{"formula": "rhombohedral MgGeTi₂O₆", "sg": "R3", "xc": "DFT (LDA)", "mean electron mass [m_e]": 1.98}
{"formula": "2H-MoTe₂", "sg": "P6₃/mmc", "case": "sheet, number of layers: 1", "xc": "vdW-DF-cx", "mean electron mass [m_e]": 0.59}
{"formula": "CdMg3Zn2O6", "sg": "P1", "xc": "DFT-PBEsol", "mean electron mass [m_e]": 0.25}
{"formula": "rhombohedral ScIn₆GaO₁₂", "sg": "R3", "xc": "DFT-PBEsol", "mean electron mass [m_e]": 0.21}
{"formula": "monoclinic In₃Ga₃Al₂As₈", "sg": "Pm", "xc": "DFT-PBEsol", "remark": "doubtful: the gap is so narrow that the bands may be inverted", "mean electron mass [m_e]": 0.03}
{"formula": "orthorhombic Ti₂SiGeO₈", "sg": "Immm", "xc": "DFT-PBEsol", "mean electron mass [m_e]": 0.66}
{"formula": "In2TeSe", "sg": "R3m", "case": "sheet, 1 layer", "xc": "r²SCAN+D3(BJ)", "mean electron mass [m_e]": 0.19}
{"formula": "monoclinic WMo₃S₈", "sg": "Cm", "case": "sheet, 2-layer slab", "xc": "r²SCAN+rVV10", "mean electron mass [m_e]": 0.42}